DFT results

According to r2SCAN, RuPtNi3Al5 in P4mm has an electronic DOS in a window of about ±0.2 eV centered on the Fermi energy of 0.397 states/eV per atom.